Computed values

Formula	Theory	Remark	Result
single Co atom on free-standing monolayer 1H-WS2 with a single W vacancy	r2SCAN+rVV10	this method missed its lab check	adsorption energy at the most stable site, relative to the isolated atom (positive = bound) 7.84 eV; most favourable site energy per Co atom relative to bulk Co -2.94 eV; energy of the most strongly bound site measured from the adatom state on the pristine sheet -5.69 eV
one V atom on free-standing pristine monolayer 1T-HfS2	rev-vdW-DF2 on r2SCAN+rVV10 geometries	the same calculation in r2SCAN+rVV10 missed its lab check; may not be converged	adsorption energy at the most stable site, relative to the isolated atom (positive = bound) 3.87 eV